Computed values

DD-PBE0 on r2SCAN geometries run on amorphous Zr2Al2O7 with one added Zn atom, charge +2, Fermi level at the gap centre, ⟨lowest-energy site⟩ averaged over the simulation cells (remark: not checked against measurements; a learned potential made the glass) finished: solution energy (against a free Zn atom) = -1.73 eV
r2SCAN on r2SCAN+rVV10 geometries run on amorphous Al3O3N, one N2 molecule, at one cell's lowest site, centred 2.15 Å from the nearest atom of the undisturbed glass, closest contact N to Al 2.36 Å (remark: not checked against measurements; a learned potential made the glass; for the intact gas, which may also react with the glass) finished: solution energy (from the free gas, negative if bound) = 2.44 eV
optB86b-vdW on r2SCAN geometries run on MoC [No. 187], Rh_{Mo} defect (remark: not checked against measurements) finished: solution energy (against bulk Rh and bulk Mo) = 1.78 eV
RPBE on r2SCAN geometries run on Ni2Al3 [P-3m1], Ir on Ni's site (remark: not checked against measurements) finished: solution energy (against bulk Ir and bulk Ni) = -0.46 eV
optB86b-vdW on r2SCAN geometries run on TiSi2 [Fddd], Cr on Ti's site, rich limits set by the pure elements or spontaneous vacancies, ignoring other compounds (remark: not checked against measurements) finished: solution energy (Ti-rich, Cr from bulk Cr) = 1.00 eV, solution energy (Si-rich, Cr from bulk Cr) = -0.66 eV
PBEsol on r2SCAN geometries run on RhSi [No. 62], Re_{Si} defect (remark: not checked against measurements) finished: solution energy (against bulk Re and bulk Si) = 4.48 eV
r2SCAN on r2SCAN+rVV10 geometries run on non-crystalline As2Se3, one N2 molecule, lowest-energy interstitial site of one cell, centre 2.93 Å from the nearest pristine host atom, shortest contact with the host N···Se 3.33 Å (remark: not checked against measurements; a learned potential made the glass) finished: solution energy (from the free gas, negative if bound) = 0.08 eV
r2SCAN run on Ti2AlC [P63/mmc], N trapped at a vacancy of Ti, N next to 2 Al and 2 Ti, one Al atom moved from its own site to a site of Ti, including the vacancy's formation, N taken from N2 gas, removed Ti referred to the pure element (remark: not checked against measurements) finished: solution energy (without zero-point energy) = 2.91 eV, solution energy (with zero-point energy) = 2.92 eV
PBEsol on r2SCAN geometries run on V2N [No. 162], Ge_{N} defect, lowest-energy inequivalent site (remark: not checked against measurements) finished: solution energy (against bulk Ge and N2) = 6.60 eV
r2SCAN run on amorphous W4N with one added Pt atom, starting positions at the largest voids, after relaxation, mean over sites (remark: not checked against measurements; a learned potential made the glass; the glass settled further at some sites) finished: solution energy (against bulk Pt) = -0.72 eV
r2SCAN+rVV10 on r2SCAN geometries run on amorphous Na2Si2O5 with one added Co atom, charge +3, Fermi level at the gap centre, ⟨lowest-energy site⟩ averaged over the simulation cells (remark: not checked against measurements; a learned potential made the glass) finished: solution energy (against bulk Co) = 3.75 eV, solution energy (against a free Co atom) = -1.14 eV
PBEsol on r2SCAN geometries run on CoSi2 [Fm-3m], interstitial Cu (remark: not checked against measurements; it pushes an atom of Co off its site) finished: solution energy (against bulk Cu) = 0.47 eV